| formula | case | theory | remark | result |
|---|---|---|---|---|
| the reaction Ta(CH3O)5(NH)* + H* → Ta(CH3O)4(NH)* + CH3OH* on N-terminated ε-TaN(10-11) | - | harmonic transition-state theory on RPBE//rev-vdW-DF2 | a much lower path may exist; further bonds break past the saddle | log₁₀(k1/s⁻¹), forward step, per site with θ = 1 for each adsorbed reactant, T = 200 °C -11.3; log₁₀(k1/s⁻¹), forward step, per site with θ = 1 for each adsorbed reactant, T = 300 °C -7.0; log₁₀(k1/s⁻¹), forward step, per site with θ = 1 for each adsorbed reactant, T = 400 °C -4.0; lg(k_rev/s⁻¹) at 300 °C, site-normalised, unit coverages -3.6 |
| α-cristobalite SiO2(101) surface with 4.9 single silanol groups per nm² | band of the bend of CH bonded to two C and Hf (mixed with the C-C stretch of CH bonded to two C and Hf; the 4th highest in wavenumber of 6 such; 4 modes per cell) at the reacting site before the step O-Hf(C5H5)2Cl* + H2O → O-Hf(C5H5)2(OH)* + HCl (earlier: HfCp2Cl2 binds at O-H and loses Cl as HCl), lateral cell size 1.6 nm² | r2SCAN+rVV10 | - | fraction of the band's vibrational character from the assigned motion 57 % |
| the aqueous equilibrium [Sc(C3H3O4)(H2O)5]²⁺ ⇌ [Sc(C3H2O4)(H2O)4]⁺ + H2O + H⁺ | ligand, in any protonation state: malonate | r2SCAN-D4/SMD//B3LYP-D4 with no outer waters and a literature proton hydration energy | the same calculation in ωB97M-V/SMD missed its lab check; the method's mean absolute error on like measurements is 4.0 log units | acid dissociation exponent at 25 °C -2.1 |
| N2 on Rh(111) with 1.9 preadsorbed MeCp ligands per nm² | simulation cell of 1.57 nm² in the surface plane | optB88-vdW//rev-vdW-DF2 | the same calculation in rev-vdW-DF2 missed its lab check on clean surfaces; the clean surface's cell may differ in width | change in adsorption energy relative to the clean surface (positive = weaker binding) -0.04 eV |